DFT results

compound & space group & system & method & ω at 50% κ_ph accumulation [cm^-1] & ω at 90% κ_ph accumulation [cm^-1] \\
\hline
SrMgO2 & Pnma, #62 & 600 K & r²SCAN & 88 & 375 \\
La3BeAlS7 & P63, #173 & 300 K & r²SCAN & 37 & 156 \\